Calculated properties

Within GGA-PBE, a neutral Pt vacancy in pyrite-type PtSb2 in Pa-3 (24 atoms per supercell) is found to have an electronic density of states near the Fermi level (within about 0.4 eV) of 0.393 states/eV per atom. rhombohedral ZrTi4N5 (zirconium titanium nitride) in R-3m was studied in WC, where its electronic density of states near the Fermi level (within about 0.4 eV) equals 0.382 states/eV per atom. N substituting for O (next to 2 Ru and 1 W) in WRuO4 in P-421m (1 in 16) was studied in LDA, where its electronic density of states near the Fermi level (within about 0.4 eV) equals 0.281 states/eV per atom. Within r²SCAN, a Zr-for-Sc substitution in L12 Pt3Sc in Pm-3m (sublattice concentration 1/8) (remark: doubtful) is found to have an electronic density of states near the Fermi level (within about 0.4 eV) of 0.557 states/eV per atom. Within GGA-PBEsol, a neutral Sb vacancy in GdSb in Fm-3m (32-atom cell) is found to have an electronic density of states near the Fermi level (within about 0.4 eV) of 0.594 states/eV per atom, a spin polarisation near the Fermi level of -60.66 % and a largest atomic spin magnetic moment of 6.957 Bohr magnetons. Within PBEsol+D3(BJ), hexagonal intermetallic SrCaMg4 in P6_3mc (remark: doubtful) is found to have an electronic density of states near the Fermi level (within about 0.4 eV) of 0.747 states/eV per atom. Within optB86b-vdW, orthorhombic intermetallic Ir2Rh3NiAl6 in Pmmm is found to have an electronic density of states near the Fermi level (within about 0.4 eV) of 0.382 states/eV per atom. Within r²SCAN, hexagonal YSc3B8 (yttrium scandium boride) in P6/mmm is found to have an electronic density of states near the Fermi level (within about 0.4 eV) of 0.276 states/eV per atom and a mixing enthalpy with respect to P6/mmm YB2 and P6/mmm ScB2 of 23.57 meV per atom.